{"formula": "CdGa4Sb4S (11-20)", "sg": "R3m, no. 160", "case": "thickness t = 4.3 Å", "xc": "HSE06", "ionisation energy [eV]": 5.3}
{"formula": "ordered Mg2Si0.25Ge0.75", "sg": "Pm-3m, no. 221", "case": "germanium-site antimony, 1 out of 6", "xc": "HSE06", "ΔE_sub [eV]": 0.1}
{"formula": "Li2SO4", "sg": "Cmcm, no. 63", "case": "neutral vacant sulfur site, 42 atoms per supercell, pure elements as reference", "xc": "PBEsol", "formation enthalpy [eV]": 8.7}
{"formula": "RbNa4I5", "sg": "C2/m", "case": "(010) surface, 9.3 Å film", "xc": "r2SCAN", "ionisation energy [eV]": 5.8}
{"formula": "Ag2CdZn3Ga2S8", "sg": "P1", "case": "Ti substituting for Ga (site 2 of 2), 1 in 4", "xc": "SevenNet-l3i5 (machine-learned potential)", "ΔE_sub [eV]": -1.3}
{"formula": "Mg3ZnAl3 (10-10)", "sg": "P6_3/m, no. 176", "case": "thickness t = 13.7 Å", "xc": "PBEsol", "workfunction [eV]": 3.8}
{"formula": "CoPt3", "sg": "Pm-3m", "case": "Cd substituting for Pt, 1 in 24", "xc": "PBEsol+DMFT", "maximum dynamically screened moment of a d shell in the paramagnetic state [μB]": 1.651, "maximum instantaneous local moment of a d shell [μB]": 1.926}
{"formula": "Mg3VRh4 (10-10)", "sg": "R-3m, no. 166", "case": "thickness t = 5.0 Å", "xc": "rev-vdW-DF2", "electronic density of states near the Fermi level (within about 0.2 eV) [states/eV per atom]": 0.783}
{"formula": "In3SeF7", "sg": "P3m1, no. 156", "case": "sheet, number of layers: 1", "xc": "LDA", "energy of cleavage [J m-2]": 0.1}
{"formula": "Cd2SnGeP4", "sg": "I-4", "case": "(100) surface, 8.7 Å film", "xc": "PBEsol", "surface energy [J m-2]": 0.7}
{"formula": "Ruddlesden-Popper K3Zn2F7", "case": "potassium-site strontium (12-fold site), 1 out of 6", "xc": "PBEsol", "ΔE_sub [eV]": -0.3}
{"formula": "Au2Al", "sg": "Pnma", "case": "(001) surface, 8.9 Å film", "xc": "HSE06", "remark": "doubtful: it includes the strain energy of another functional's geometry", "surface energy [J m-2]": 1.2}
{"formula": "WTe2", "sg": "Pmn2_1, no. 31", "case": "sheet, layer count 2", "xc": "rev-vdW-DF2", "electronic density of states near the Fermi level (within about 0.2 eV) [states/eV per atom]": 0.184}
{"formula": "Sc3HfC2Sb2", "sg": "P3m1, no. 156", "case": "scandium-site lutetium (site 2 of 3), 1 out of 12", "xc": "HSE06", "ΔE_sub [eV]": 0.3}
{"formula": "BaV2O6", "sg": "C222, no. 21", "case": "oxygen-site phosphorus (site 1 of 5), 1 out of 18", "xc": "DD-RSH-CAM", "remark": "doubtful", "computed largest energy gap near the Fermi level [eV]": 2.747}
{"formula": "MgCdZn2Te4", "sg": "Pm, no. 6", "case": "neutral vacant zinc site (site 1 of 2), 32 atoms per supercell, pure elements as reference", "xc": "PBEsol", "formation enthalpy [eV]": 2.4}
{"formula": "Cu2GeTe3", "sg": "Cm, no. 8", "case": "germanium-site zinc, 1 out of 5", "xc": "SOGGA", "electronic density of states near the Fermi level (within about 0.4 eV) [states/eV per atom]": 0.302}
{"formula": "ScInAl2N4 (11-20)", "sg": "P3m1, no. 156", "case": "thickness t = 8.3 Å", "xc": "r2SCAN", "computed band gap [eV]": 1.8}
{"formula": "AuAg5", "sg": "P-62m, no. 189", "case": "silver-site palladium (next to 9 Ag and 3 Au), 1 out of 30", "xc": "vdW-DF-cx", "remark": "doubtful: it includes the strain energy of another functional's geometry", "ΔE_sub [eV]": -0.3}
{"formula": "W2VReS8", "sg": "Pmm2", "case": "As substituting for S (site 4 of 4), 1 in 16", "xc": "HSE06+D3(BJ)", "computed largest energy gap near the Fermi level [eV]": 0.702, "computed highest occupied to lowest unoccupied eigenvalue gap [eV]": 0.000}
{"formula": "Ag2Al5", "sg": "I4/mmm, no. 139", "case": "neutral nitrogen in an interstitial position, 35-atom host supercell", "xc": "r2SCAN", "electronic density of states near the Fermi level (within about 0.4 eV) [states/eV per atom]": 0.327}
{"formula": "RuRh2 (11-20)", "sg": "P-3m1, no. 164", "case": "thickness t = 4.0 Å", "xc": "BLYP", "electronic density of states near the Fermi level (within about 0.2 eV) [states/eV per atom]": 1.645}
{"formula": "Fe4Al3 (001)", "sg": "I4/mmm, no. 139", "case": "thickness t = 9.8 Å", "xc": "PBEsol", "computed band gap [eV]": 0.0}
{"formula": "Hf3Mn2Fe (101)", "sg": "P4/mmm, no. 123", "case": "thickness t = 11.8 Å", "xc": "WC", "remark": "doubtful: it includes the strain energy of another functional's geometry", "surface energy [J m-2]": 2.6}
{"formula": "CsRbAuCl (11-20)", "sg": "R3m, no. 160", "case": "thickness t = 7.2 Å", "xc": "HSE06", "surface energy [J m-2]": 0.2}
{"formula": "Ti8AlC4", "sg": "C2/m, no. 12", "xc": "TM", "electronic density of states near the Fermi level (within about 0.4 eV) [states/eV per atom]": 0.596}
{"formula": "Mn5NiS8", "sg": "I-4m2, no. 119", "case": "manganese-site titanium (6-fold site), 1 out of 10", "xc": "HSE06", "electronic density of states near the Fermi level (within about 0.4 eV) [states/eV per atom]": 0.212, "DOS spin polarization near EF [%]": 98.64, "M_tot per cell [μB]": 15, "largest atomic spin magnetic moment [μB]": 4.344}
{"formula": "Zr4InC2Se", "sg": "P-6m2, no. 187", "xc": "PBEsol", "electronic density of states near the Fermi level (within about 0.4 eV) [states/eV per atom]": 0.257}
{"formula": "HfP2S6", "sg": "Fdd2, no. 43", "case": "phosphorus-site germanium, 1 out of 8", "xc": "MS0", "computed largest energy gap near the Fermi level [eV]": 2.618, "computed highest occupied to lowest unoccupied eigenvalue gap [eV]": 0.000}
{"formula": "Rb2TeBr6 (101)", "sg": "I4/m, no. 87", "case": "thickness t = 12.4 Å", "xc": "HSEsol", "ionisation energy [eV]": 6.6}
{"formula": "SrTiNiAs2", "sg": "I-4m2, no. 119", "xc": "SevenNet-0 (machine-learned potential)", "min. optical phonon freq. at Γ (imag. as negative) [cm⁻¹]": 66.20}
{"formula": "Pt3Ag2", "sg": "P1, no. 1", "case": "silver-site lead (site 3 of 4), 1 out of 12", "xc": "r²SCAN+rVV10", "ΔE_sub [eV]": -0.3}